Computed values

Task: estimate the r2SCAN result for Hf2GaN [R-3m, no. 166].
Answer: cell length a 3.200 Å and unit cell dimension c 20.79 Å

Task: estimate the HSE06 result for Cd2ZnSe3 [Cmc2_1, no. 36].
Answer: cell length a 4.221 Å, cell length b 22.14 Å, unit cell dimension c 6.916 Å, D_calc 5.416 g/cm^3, mean distance to the closest neighbouring atom 2.562 Å and minimum atomic pair distance r_min 2.468 Å

Q: What does r2SCAN give for AgIn [P6/mmm]?
A: The cell length a is 5.739 Å and the unit cell dimension c is 4.797 Å.

Task: estimate the r2SCAN result for K2NbCl2Br4 [C2/m, no. 12].
Answer: cell length a 12.27 Å, cell length b 7.434 Å, unit cell dimension c 7.545 Å, D_calc 3.425 g/cm^3, mean distance to the closest neighbouring atom 2.666 Å and angle β between the conventional lattice vectors a and c 127.7 °